Calculated properties

When scandium trialuminide (Pm-3m, No. 221) is calculated with r²SCAN (remark: not checked against measurements), the Schottky defect formation energy per formula unit (defects far apart) is 5.07 eV, the antisite pair formation energy (defects far apart) is 3.59 eV, the Al Frenkel pair formation energy (defects far apart) is 4.36 eV and the Sc Frenkel pair formation energy (defects far apart) is 5.77 eV.
We ran r²SCAN on LuAl₂ (Fd-3m, No. 227) (remark: not checked against measurements) and found that its Schottky defect formation energy per formula unit (defects far apart) is 5.31 eV, its antisite pair formation energy (defects far apart) is 3.42 eV, its Al Frenkel pair formation energy (defects far apart) is 5.82 eV and its Lu Frenkel pair formation energy (defects far apart) is 8.27 eV.
We ran r²SCAN on Ni2Al3 (P-3m1) (remark: not checked against measurements) and found that its Schottky defect formation energy per formula unit (defects far apart) is 10.70 eV, its antisite pair formation energy (defects far apart) is 3.18 eV, its Ni Frenkel pair formation energy (defects far apart) is 1.39 eV and its Al Frenkel pair formation energy (defects far apart) is 3.61 eV.
We ran PBEsol on zirconium trialuminide (Pm-3m, No. 221) (remark: not checked against measurements) and found that its Schottky defect formation energy per formula unit (defects far apart) is 2.88 eV, its antisite pair formation energy (defects far apart) is 2.43 eV, its Al Frenkel pair formation energy (defects far apart) is 4.19 eV and its Zr Frenkel pair formation energy (defects far apart) is 4.31 eV.